Calculated properties

When LiTlO [R-3m, rhombohedral] is calculated with DD-RSH-CAM, the calculated minimum direct energy gap is 2.768 eV.